DFT results

Q: What does r2SCAN give for Na2LiTaO4 in Cm (remark: doubtful: the cell and its end members may not have kept one structure)?
A: The energy of mixing from Li3TaO4 and Na3TaO4 in the C2/m structure is 24.85 meV/atom.